[r2SCAN] Ag2CdSiS4 (001) surface in #121: surface energy = 0.34 J/m2
[r2SCAN] ZnInGeAs3 (110) surface in #122: surface energy = 0.63 J/m2
[r2SCAN] Hg3BeSe4 (110) surface in #121: surface energy = 0.25 J/m2
[r2SCAN+rVV10] orthorhombic SnSe (011) surface in #62: surface energy = 0.38 J/m2